Simulation summary

crystal, symmetry, system, functional, calculated Eg [eV]
HfPt3Si4, #6, +0.8% uniaxial strain along [100], DFT-PBE, 0.00